Calculated properties

When In_Mg^{×} in Mg3In [P6_3/mmc, No. 194] (24-atom host supercell) is calculated with r²SCAN, the mean density of states in a window of roughly ±0.4 eV centred on EF is 0.391 states/eV per atom.

We ran HSE06 on Pd_Si in HfNi2Si2 [I4/mmm, No. 139] (with 5.56% palladium) and found that its mean density of states in a window of roughly ±0.4 eV centred on EF is 0.386 states/eV per atom.

When BaZn2AlGa4 [Immm] is calculated with HSE06, the mean density of states in a window of roughly ±0.4 eV centred on EF is 0.214 states/eV per atom.

When Mg6Pt5Au [P2/m, No. 10] is calculated with HSE06, the mean density of states in a window of roughly ±0.4 eV centred on EF is 0.195 states/eV per atom.

We ran PBEsol on Fe_V (site 1 of 7) in V15Mn [Cmmm, No. 65] (1 out of 30) and found that its mean density of states in a window of roughly ±0.4 eV centred on EF is 1.368 states/eV per atom.

When S_i^{×} in Ta2ReS5Se [Cm, No. 8] (36-atom host supercell) is calculated with SCAN, the mean density of states in a window of roughly ±0.4 eV centred on EF is 0.276 states/eV per atom.

When MoCoNi2Si5 [I-4m2, No. 119] is calculated with r²SCAN+SOC, the mean density of states in a window of roughly ±0.4 eV centred on EF is 0.402 states/eV per atom.

We ran r²SCAN on a neutral H interstitial in Pd3Al [P4/mbm] (32-atom cell) and found that its mean density of states in a window of roughly ±0.4 eV centred on EF is 0.464 states/eV per atom.